Crystal & Space group & Case & Method & Result \\
\hline
VTiO4 & P-421m, tetragonal & 2 + 2 superlattice & PBEsol & mass per unit volume 4.503 g/cm^3; average nearest-neighbor distance 1.898 angstrom; cell parameter a 4.562 angstrom; lattice parameter c 5.771 angstrom; V–neighbour distance averaged over the 6 closest atoms 1.912 angstrom; Ti–neighbour distance averaged over the 6 closest atoms 1.956 angstrom \\
Pb2HfZrO6 & P4mm & 2 + 2 superlattice & PBEsol & mass per unit volume 9.114 g/cm^3; average nearest-neighbor distance 2.134 angstrom; cell parameter a 4.107 angstrom; lattice parameter c 16.86 angstrom; Hf–neighbour distance averaged over the 6 closest atoms 2.077 angstrom; Zr–neighbour distance averaged over the 6 closest atoms 2.092 angstrom \\
ordered ZnSe0.5Te0.25S0.25 & Pm, monoclinic & 2 + 2 superlattice & PBEsol & mass per unit volume 5.269 g/cm^3; average nearest-neighbor distance 2.410 angstrom; cell parameter a 6.926 angstrom; b 4.008 angstrom; lattice parameter c 13.15 angstrom; conventional unit cell angle β 90.03 ° \\
InGaPSb & P3m1 & - & PBEsol & mass per unit volume 5.211 g/cm^3; average nearest-neighbor distance 2.525 angstrom; cell parameter a 4.210 angstrom; lattice parameter c 14.00 angstrom; Sb–neighbour distance averaged over the 4 closest atoms 2.681 angstrom \\
HfCo2Ge & P4/mmm & - & PBEsol & mass per unit volume 11.42 g/cm^3; average nearest-neighbor distance 2.575 angstrom; cell parameter a 3.119 angstrom; lattice parameter c 5.519 angstrom; Ge–neighbour distance averaged over the 8 closest atoms 2.547 angstrom \\
SnTaSe2S2 & Pm, monoclinic & 1 + 1 superlattice & PBE+D3(BJ) & mass per unit volume 6.242 g/cm^3; average nearest-neighbor distance 2.532 angstrom; cell parameter a 5.815 angstrom; b 3.588 angstrom; lattice parameter c 6.654 angstrom; conventional unit cell angle β 91.25 ° \\
In2AlGaAs4 & Pm & 2 + 2 superlattice & PBEsol & mass per unit volume 5.138 g/cm^3; average nearest-neighbor distance 2.496 angstrom; cell parameter a 7.177 angstrom; b 4.137 angstrom; lattice parameter c 13.63 angstrom; conventional unit cell angle β 90.00 ° \\
WSSe & P-6m2 & - & PBE+D3(BJ) & mass per unit volume 8.780 g/cm^3; average nearest-neighbor distance 2.473 angstrom; cell parameter a 3.214 angstrom; lattice parameter c 12.47 angstrom; W–neighbour distance averaged over the 6 closest atoms 2.473 angstrom \\
NbSc & P-3m1, trigonal & 4 + 4 superlattice & PBE & mass per unit volume 5.380 g/cm^3; average nearest-neighbor distance 2.967 angstrom; cell parameter a 3.193 angstrom; lattice parameter c 19.28 angstrom; Sc–neighbour distance averaged over the 12 closest atoms 3.194 angstrom; Nb–neighbour distance averaged over the 12 closest atoms 3.036 angstrom \\
ScInAlGaO6 & R3 & 1 + 1 superlattice & PBE & mass per unit volume 5.420 g/cm^3; average nearest-neighbor distance 1.965 angstrom; cell parameter a 5.217 angstrom; lattice parameter c 13.75 angstrom; In–neighbour distance averaged over the 6 closest atoms 2.209 angstrom; Sc–neighbour distance averaged over the 6 closest atoms 2.135 angstrom \\
ordered Ta0.5Nb0.5As0.5P0.5 & Imm2, orthorhombic & 1 + 1 superlattice & PBEsol & mass per unit volume 9.681 g/cm^3; average nearest-neighbor distance 2.538 angstrom; cell parameter a 3.346 angstrom; b 3.404 angstrom; lattice parameter c 11.44 angstrom; Nb–neighbour distance averaged over the 6 closest atoms 2.560 angstrom \\
In3GaTeSeS2 & P3m1 & 1 + 1 superlattice & r2SCAN+D3(BJ) & mass per unit volume 5.034 g/cm^3; average nearest-neighbor distance 2.585 angstrom; cell parameter a 3.961 angstrom; lattice parameter c 16.62 angstrom; Se–neighbour distance averaged over the 3 closest atoms 2.626 angstrom; Te–neighbour distance averaged over the 3 closest atoms 2.633 angstrom \\
ordered Zn0.25Cd0.25Hg0.5S & P3m1, trigonal & 2 + 2 superlattice & PBEsol & mass per unit volume 6.196 g/cm^3; average nearest-neighbor distance 2.454 angstrom; cell parameter a 4.046 angstrom; lattice parameter c 26.75 angstrom; Cd–neighbour distance averaged over the 4 closest atoms 2.504 angstrom; Zn–neighbour distance averaged over the 4 closest atoms 2.396 angstrom \\
Ga2AlInAs2Sb2 & Pm & 1 + 1 superlattice & PBEsol & mass per unit volume 5.196 g/cm^3; average nearest-neighbor distance 2.522 angstrom; cell parameter a 7.334 angstrom; b 4.242 angstrom; lattice parameter c 7.344 angstrom; conventional unit cell angle β 109.4 ° \\
Lu2ScLaO6 & P3m1, trigonal & 1 + 1 superlattice & PBE & mass per unit volume 7.867 g/cm^3; average nearest-neighbor distance 2.252 angstrom; cell parameter a 3.636 angstrom; lattice parameter c 11.61 angstrom; La–neighbour distance averaged over the 7 closest atoms 2.470 angstrom; Sc–neighbour distance averaged over the 7 closest atoms 2.292 angstrom \\
TiHfCN & C2/m, monoclinic & 1 + 1 superlattice & PBE & mass per unit volume 9.435 g/cm^3; average nearest-neighbor distance 2.171 angstrom; cell parameter a 10.48 angstrom; b 3.153 angstrom; lattice parameter c 5.460 angstrom; conventional unit cell angle β 100.1 ° \\
IrNi & Pmmn, orthorhombic & 2 + 2 superlattice & PBE & mass per unit volume 16.23 g/cm^3; average nearest-neighbor distance 2.528 angstrom; cell parameter a 2.687 angstrom; b 3.713 angstrom; lattice parameter c 5.144 angstrom; Ir–neighbour distance averaged over the 12 closest atoms 2.636 angstrom \\
Cu2AgNi & P4/mmm, tetragonal & - & PBEsol & mass per unit volume 9.832 g/cm^3; average nearest-neighbor distance 2.584 angstrom; cell parameter a 3.717 angstrom; lattice parameter c 3.590 angstrom; Ni–neighbour distance averaged over the 14 closest atoms 2.740 angstrom \\
Ni2PtRuSi2Ge2 & Pm, monoclinic & 1 + 1 superlattice & PBEsol & mass per unit volume 9.272 g/cm^3; average nearest-neighbor distance 2.372 angstrom; cell parameter a 5.366 angstrom; b 3.430 angstrom; lattice parameter c 5.984 angstrom; conventional unit cell angle β 90.45 ° \\
NiPtGe2 & Pmn21, orthorhombic & - & LDA & mass per unit volume 11.50 g/cm^3; average nearest-neighbor distance 2.397 angstrom; cell parameter a 3.570 angstrom; b 5.460 angstrom; lattice parameter c 5.913 angstrom; Ge–neighbour distance averaged over the 8 closest atoms 2.589 angstrom \\
SnZnCu2Se2S2 & P-4, tetragonal & 2 + 2 superlattice & PBEsol & mass per unit volume 5.264 g/cm^3; average nearest-neighbor distance 2.340 angstrom; cell parameter a 5.517 angstrom; lattice parameter c 11.05 angstrom; S–neighbour distance averaged over the 4 closest atoms 2.340 angstrom; Se–neighbour distance averaged over the 4 closest atoms 2.450 angstrom \\
SnPdNiAg & P3m1, trigonal & - & PBEsol & mass per unit volume 9.082 g/cm^3; average nearest-neighbor distance 2.502 angstrom; cell parameter a 3.997 angstrom; lattice parameter c 5.175 angstrom; Ag–neighbour distance averaged over the 8 closest atoms 2.775 angstrom \\
LaSrGe4 & P6/mmm, hexagonal & 1 + 1 superlattice & LDA & mass per unit volume 6.112 g/cm^3; average nearest-neighbor distance 2.781 angstrom; cell parameter a 4.370 angstrom; lattice parameter c 8.494 angstrom; La–neighbour distance averaged over the 12 closest atoms 3.267 angstrom; Sr–neighbour distance averaged over the 12 closest atoms 3.329 angstrom \\
ordered Si0.5Ge0.5O2 & Pmma, orthorhombic & 2 + 2 superlattice & r²SCAN & mass per unit volume 2.433 g/cm^3; average nearest-neighbor distance 1.640 angstrom; cell parameter a 5.388 angstrom; b 5.416 angstrom; lattice parameter c 7.706 angstrom; Si–neighbour distance averaged over the 4 closest atoms 1.609 angstrom \\